First-principles data

CuAl(10-1) contact to AlF3(0001)
functional: r2SCAN+rVV10 with HSE06 band edges
remark: this method failed a lab check: a barrier's change between two metals on one substrate
φ_Bn: 3.36 eV
φ_Bp: 7.38 eV

Ge-for-Ga/In substitution at the TiN(001)/In0.5Ga0.5As(001) heterointerface, 1.44×10¹⁴ atoms/cm²
functional: DFT-r2SCAN
remark: the Fermi level reaches a band edge; an idealized interface; this method failed its lab check on Si and Ge
n-type Schottky barrier Φ_Bn: -0.42 eV
hole Schottky barrier height: 0.71 eV